First-principles data

Crystal, Space group, Theory, Result
Ti4AgGa7Al4, "P4/mmm, tetragonal", r2SCAN, E_form -0.38 eV per atom
Na7Mg8CdOF23, "Pm, monoclinic", r2SCAN+rVV10, self-trapped hole (STH) level above E_v 3.34 eV; self-trapping energy of the hole polaron 1.64 eV